{"compound": "SrMgIrGa", "space_group": "R3m", "method": "hybrid DFT (HSE06)", "theoretical electronic band gap [eV]": 0.00}
{"compound": "Ca2AsF", "space_group": "Pmmn", "system": "on the lattice of Ca2PF", "method": "hybrid DFT (HSE06)", "theoretical electronic band gap [eV]": 1.69}